hexagonal Zr5CSb3 (P63/mcm) was studied in r2SCAN meta-GGA, where its area-weighted mean surface energy from the Wulff construction equals 1.20 J/m^2, its area fraction of the dominant facet family in the Wulff shape equals 46 %, its ECS flatness equals 1, its elongation of the equilibrium crystal shape equals 1.05, its Wulff crystal sphericity equals 0.95 and its E_f of a 5 nm nanoparticle equals -0.693 eV per atom.